DFT results

Task: estimate the PET-OMAD-S (machine-learned potential) result for the (11$\bar{2}$0) face of Be$_2$Zr [P6/mmm] (9.5 Å thick).
Answer: surface energy γ 2.2 J/m²

Task: estimate the DFT (r2SCAN) result for the (100) surface of LaTiIr2Ga [I-4m2] (8.1 Å film).
Answer: surface energy γ 1.5 J/m²

Task: estimate the DFT (PBEsol) result for the (11$\bar{2}$0) face of LaNiO$_3$ [R$\bar{3}$c] (10.8 Å thick).
Answer: surface energy γ 1.2 J/m²

Task: estimate the PET-OMat-S (machine-learned potential) result for the (110) face of CoNi$_2$Cu$_2$Al$_5$ [P4mm] (4.1 Å thick).
Answer: surface energy γ 1.4 J/m²

Q: What does vdW-DF-cx give for the (100) face of Ba$_2$AgSbO$_6$ [I4/m] (5.6 Å thick) (remark: doubtful: it includes the strain energy of another functional's geometry)?
A: The surface energy γ is 1.1 J/m².

Task: estimate the DFT (r2SCAN) result for the (010) face of Rb$_2$CdZn$_2$S$_4$ [C2/m] (3.9 Å thick).
Answer: surface energy γ 0.4 J/m²

Q: What does HSE03 give for the (11-20) surface of Mn3Co3Si2 [R3m] (5.9 Å film) (remark: doubtful: it includes the strain energy of another functional's geometry)?
A: The surface energy γ is 1.7 J/m².

Q: What does BEEF-vdW give for the (11$\bar{2}$0) face of SrMgAg$_2$Zn$_2$ [P$\bar{3}$m1] (9.0 Å thick) (remark: doubtful: it includes the strain energy of another functional's geometry)?
A: The surface energy γ is 0.8 J/m².

Task: estimate the vdW-DF3-opt2 result for the (101) face of Ti$_3$Nb$_2$Ru$_5$ [P4/mmm] (12.0 Å thick) (remark: doubtful: it includes the strain energy of another functional's geometry).
Answer: surface energy γ 2.9 J/m²

Q: What does DFT-LDA give for the (010) face of Ru$_3$Pt$_2$Ag [Cm] (8.1 Å thick) (remark: doubtful: it includes the strain energy of another functional's geometry)?
A: The surface energy γ is 2.7 J/m².

Q: What does DFT-LDA give for the (101) face of Ag$_2$CdI$_4$ [I$\bar{4}$2m] (17.0 Å thick) (remark: doubtful: it includes the strain energy of another functional's geometry)?
A: The surface energy γ is 0.2 J/m².

Task: estimate the DFT (PBEsol) result for the (10$\bar{1}$0) face of WTiC$_2$ [P31m] (5.9 Å thick).
Answer: surface energy γ 2.5 J/m²

Q: What does PET-OMAD-S (machine-learned potential) give for the (100) face of Nb$_2$Ti$_3$C$_5$ [C2/m] (17.8 Å thick)?
A: The surface energy γ is 3.9 J/m².

Task: estimate the DFT (PBEsol) result for the (10$\bar{1}$1) face of W$_7$Cr$_6$ [R$\bar{3}$m] (4.1 Å thick).
Answer: surface energy γ 3.7 J/m²

Task: estimate the DFT (r2SCAN) result for the (010) face of GaAl$_4$P$_4$As [Cm] (7.8 Å thick).
Answer: surface energy γ 1.0 J/m²

Task: estimate the DFT (PBEsol) result for the (110) face of ZrNbN [P4/nmm] (9.3 Å thick).
Answer: surface energy γ 2.0 J/m²

Task: estimate the HSEsol result for the (010) surface of NbCoAl [Pnma] (7.7 Å film) (remark: doubtful: it includes the strain energy of another functional's geometry).
Answer: surface energy γ 2.4 J/m²

Q: What does hybrid DFT (HSE06) give for the (110) face of CdF$_2$ [P4$_2$/mnm] (18.1 Å thick)?
A: The surface energy γ is 0.4 J/m².

Q: What does hybrid DFT (HSE06) give for the (010) face of La$_2$AlSi [Pmc2$_1$] (18.2 Å thick) (remark: doubtful: it includes the strain energy of another functional's geometry)?
A: The surface energy γ is 1.2 J/m².

Q: What does DFT (PBEsol) give for the (110) face of SrLaCoH$_6$ [F$\bar{4}$3m] (10.3 Å thick)?
A: The surface energy γ is 0.8 J/m².

Q: What does WC give for the (110) face of TiAuAl [F$\bar{4}$3m] (12.8 Å thick) (remark: doubtful: it includes the strain energy of another functional's geometry)?
A: The surface energy γ is 1.9 J/m².

Task: estimate the DFT (r2SCAN) result for the (010) surface of La3Al3Si [Imm2] (6.6 Å film).
Answer: surface energy γ 1.2 J/m²

Task: estimate the WC result for the (10$\bar{1}$0) face of MgLaNi$_2$As$_2$ [P$\bar{3}$m1] (10.7 Å thick) (remark: doubtful: it includes the strain energy of another functional's geometry).
Answer: surface energy γ 1.5 J/m²

Q: What does MACE-MPA-0+D3(BJ) (machine-learned potential) give for the (010) face of Gd$_2$Si$_2$O$_7$ [P2$_1$/c] (11.0 Å thick)?
A: The surface energy γ is 1.3 J/m².

Q: What does r2SCAN+SOC give for the (10$\bar{1}$0) face of Mg$_6$PtAg$_2$ [P$\bar{3}$m1] (8.1 Å thick) (remark: doubtful: it includes the strain energy of another functional's geometry)?
A: The surface energy γ is 0.9 J/m².

Q: What does DFT (r2SCAN) give for the (101) face of LuAgTe$_2$ [P$\bar{4}$2$_1$m] (7.7 Å thick)?
A: The surface energy γ is 0.5 J/m².

Q: What does hybrid DFT (HSE06) give for the (100) surface of BaRhIrSn2 [P4/nmm] (4.6 Å film) (remark: doubtful: it includes the strain energy of another functional's geometry)?
A: The surface energy γ is 0.8 J/m².

Q: What does DFT-LDA give for the (001) face of monteponite (CdO) (16.5 Å thick) (remark: doubtful: it includes the strain energy of another functional's geometry)?
A: The surface energy γ is 0.9 J/m².
When CdO (Fm-3m) is measured, the mean surface energy is 0.5 J/m² (rough surface enthalpy from heat of dissolution of powder, heat of solution calorimetry).

Task: estimate the PET-OMat-S (machine-learned potential) result for the (100) face of FeCo$_5$Zn$_2$ [I4/mmm] (3.9 Å thick).
Answer: surface energy γ 1.8 J/m²

Task: estimate the PBEsol+D3(BJ) result for the (100) face of tetragonal KBH$_4$ (7.0 Å thick) (remark: doubtful: it includes the strain energy of another functional's geometry).
Answer: surface energy γ 0.4 J/m²

Task: estimate the DFT (r2SCAN) result for the (100) face of Ba$_2$Cu$_4$Zn$_5$ [C2/m] (5.1 Å thick).
Answer: surface energy γ 0.7 J/m²

Task: estimate the hybrid DFT (HSE06) result for the (001) surface of MnSi2 [I4/mmm] (7.3 Å film) (remark: doubtful: it includes the strain energy of another functional's geometry).
Answer: surface energy γ 1.7 J/m²